[r2SCAN+rVV10] AgAuBr4 (C2/c, No. 15): mass per unit volume = 6.24 g/cm³, formation energy with respect to competing phases = -33 meV per atom, atomization energy per atom = 2.44 eV atom⁻¹
[vdW-DF3-opt2] La3Te2I2 (R-3m): mass per unit volume = 6.03 g/cm³, formation energy with respect to competing phases = 16 meV per atom, DOS(EF) = 0.81 per eV per atom
[r2SCAN+rVV10] LuPaSe4 (P2/c, No. 13): mass per unit volume = 6.82 g/cm³, formation energy with respect to competing phases = 15 meV per atom, atomization energy per atom = 5.44 eV atom⁻¹
[r2SCAN meta-GGA] LiMo3S3 (P63/m, No. 176): mass per unit volume = 4.54 g/cm³, formation energy with respect to competing phases = 78 meV per atom, atomization energy per atom = 4.73 eV atom⁻¹